Within DFT (r2SCAN), Mn4Sb2O9 (space group P-3c1) is found to have a formation energy of -1.78 eV/atom.
SrTe3O8 (space group C2/c) was studied in DFT (r2SCAN), where its mean linear thermal expansion at 300 K in the full quasi-harmonic approximation by r2SCAN equals 11.6 10⁻⁶/K, its share of the positive part of the expansion at 300 K that modes with a negative Grüneisen parameter cancel, by r2SCAN equals 4 %, its lowest thermal expansion in any direction at 300 K by r2SCAN equals 8.2 10⁻⁶/K and its highest thermal expansion in any direction at 300 K by r2SCAN equals 13.2 10⁻⁶/K.
Within strained cells' stresses (r2SCAN+U), NaGaW2O8 (space group C2/c) (temperature: 900, bands: hse06, carriers: electrons, doping: 19) is found to have a longitudinal modulus, as AMSET was given it of 206 GPa.
Within r2SCAN+rVV10, a (001) slab of SrPdIn6 (space group P4/mmm) is found to have a surface energy of 0.76 J/m2.
The (101) surface of W2C (space group Pbcn) was studied in DFT (r2SCAN), where its work function equals 4.43 eV. As measured, W2C (phase not stated) has a work function of 4.58 eV (thermionic emission).
A (021) slab of aluminum trichloride (space group C2/m) was studied in r2SCAN+rVV10, where its surface energy equals 0.23 J/m2.
Sr2Pb3O8 (space group P6_3mc) was studied in hybrid DFT (HSE06), where its lattice thermal conductivity along a at 300 K by the Boltzmann equation in HSE06 equals 3.20 W/(m K), its lattice thermal conductivity along b at 300 K by the Boltzmann equation in HSE06 equals 3.20 W/(m K), its lattice thermal conductivity along c at 300 K by the Boltzmann equation in HSE06 equals 2.33 W/(m K), its free path beyond which half of the heat is carried at 300 K by the Boltzmann equation in HSE06 equals 33.1 nm, its mean lattice thermal conductivity with one isotope of each element at 300 K by the Boltzmann equation in HSE06 equals 2.92 W/(m K) and its share of the heat-carrying phonons' scattering that is by four-phonon collisions at 300 K by the Boltzmann equation in HSE06 equals 4.4 %.
A (101) slab of ZnInGaTe4 (space group I-4) was studied in r2SCAN+rVV10, where its surface energy equals 0.47 J/m2.